Calculated properties

Compound	Symmetry	Method	Volume per atom [Å3/atom]
Hf2GeO6	No. 164	r²SCAN	10